Calculated properties

* Ag2AuMnS4 (space group No. 121), +0.5% biaxial strain in the (001) plane: r2SCAN meta-GGA (remark: without LO-TO splitting) highest-frequency Γ mode without LO–TO splitting 357 cm-1